Simulation summary

[DFT-r2SCAN] HfTa₂C (space group Cmmm): mean atomic volume = 16.0 Å^3/atom